Computed values

When monoclinic PuAcBa2O6 in P21/c, No. 14 is calculated with HSE06, the calculated electronic band gap is 3.27 eV. We ran HSE06 on BaPdRhO6 in P312 and found that its calculated electronic band gap is 1.01 eV.